First-principles data

Within r2SCAN meta-GGA, TiNi₄Pt (space group P6/mmm) is found to have a volume of 12.1 Å³/atom.